First-principles data

r2SCAN gives BaMg2Te3 [Cmcm, No. 63] a B_0 of 32 GPa.
r2SCAN gives Sc3SeS2 [P-3m1] a B_0 of 100 GPa.
r2SCAN predicts that HfTi2C3 [P-3m1, No. 164] has a B_0 of 253 GPa.
r2SCAN predicts that BONH2 [P1, No. 1] has a B_0 of 44 GPa.
r2SCAN predicts that TaV4C5 [I4/m] has a B_0 of 313 GPa.
r2SCAN+rVV10 predicts that Cd2AuInTe4 [Pmn2_1, No. 31] has a B_0 of 46 GPa.
r2SCAN+U gives CoSnTa2O8 [C2/c, No. 15] a B_0 of 190 GPa.
r2SCAN+rVV10 gives RbSr10SnSb9 [Cc] a B_0 of 34 GPa.